DFT results

When SnSi7 in Amm2 (+2.25% uniaxial strain along [001]) is calculated with WC, the calculated band gap E_g is 0.00 eV.

We ran HSE06 hybrid DFT on InCuAg in I4mm and found that its calculated band gap E_g is 0.00 eV.

When HfNb2Pt in P42/mmc is calculated with MS1, the calculated band gap E_g is 0.00 eV.

We ran HSEsol+SOC on PtRuMoW in Ama2 (same cell size and shape as NbMoRuPt) and found that its calculated band gap E_g is 0.00 eV.

When ordered HgSe₀.₅S₀.₅ in P-4m2 is calculated with AM05, the calculated band gap E_g is 0.00 eV.

We ran DFT-LDA on ordered Mg₀.₂Zn₀.₈Se₀.₆Te₀.₄ in R3m and found that its calculated band gap E_g is 0.43 eV.

Experimentally, SnS2 (P-3m1) has a band gap of 2.3 eV (hexagonal). We ran HSE06+D3(BJ) on 2H-SnS2 in P-3m1 and found that its calculated band gap E_g is 2.35 eV.

We ran HSE06 hybrid DFT on Mg₃Cd₃S₅Te in P3m1 and found that its calculated band gap E_g is 1.05 eV.